{"compound": "GaHf2O6Rb", "space_group": "No. 123", "system": "ε_biax = +4.5% in the (110) plane", "method": "r2SCAN", "calculated smallest direct gap [eV]": 2.195}